BLYP gives Cd2SeTe (space group Pmn21) a cell volume per atom of 35.0 Å³/atom. r2SCAN gives trigonal Sr₆Pt₂Pd (space group P3̄1m, trigonal) a cell volume per atom of 37.8 Å³/atom.